First-principles data

Crystal & System & Functional & Remark & Nonradiative hole capture barrier in the Marcus approximation, charge state -2 before capture [eV] \\
\hline
monoclinic HfO$_2$ & copper dopant on a hafnium site ($\mathrm{Cu_{Hf}}$), total spin moment of 2 μB in the -1 charge state and 1 μB in the -2 charge state, with a metastable structure in the -2 charge state & DD-r²SCAN & the spin is unsure; the host also self-traps holes; such barriers missed their lab check, and real ones can be far lower & 0.33 \\